First-principles data

| compound | system | theory | remark | segregation energy from its most stable site in bulk Ir (negative if bound) (most stable site) [eV] |
|---|---|---|---|---|
| Zn in fcc Ir (at the Σ5 (001) twist GB) | 1.35 solute atoms per nm² | r2SCAN | this method missed its lab check | -0.33 |